First-principles data

Formula; Symmetry; System; Method; Remark; Surface energy γ [J m⁻²]
Cd2Ta2O7; Fd-3m; (111) surface; r2SCAN; -; 1.38
defect chalcopyrite ZnGa2Te4; I-4; (100) surface; r2SCAN; -; 0.40
wurtz-stannite AgCd2GaS4; -; (110) facet; r2SCAN; -; 0.35
Zr2Ta3Ga2Ge2; P21/c, monoclinic; (100) facet; r2SCAN; -; 2.21
Nb2W3; I4/mmm, tetragonal; (105) facet; r2SCAN; -; 3.05
Zr5Hg3; I4/mcm, tetragonal; (211) facet; r2SCAN; -; 1.60
NaAlSe2; I4/mcm, tetragonal; (110) facet; r2SCAN; -; 0.17
Zn2TeS; Pna21, orthorhombic; (320) facet; r²SCAN+rVV10; -; 0.47
MnIrO4; I41md; (110) surface; r2SCAN; -; 1.83
zinc-blende calcium sulfide; -; (110) facet; r2SCAN; -; 0.59
Bi3Te4; R-3m, rhombohedral; (0001) facet; LDA; -; 0.18
RhTe7Se32; P1, triclinic; (010) facet; r²SCAN+rVV10; perhaps lowered by a distortion; 0.22
Zn15RhO16; Cm, monoclinic; (001) facet; r2SCAN; -; 1.05
Nd2CuIn3; P3m1, trigonal; (10-12) facet; r2SCAN; -; 0.98
C16 Zr2Ni; I4/mcm, tetragonal; (112) facet, spin polarization neglected; r2SCAN; -; 1.95
TaMnPt2; I4/mmm, tetragonal; (101) facet; r2SCAN; -; 2.27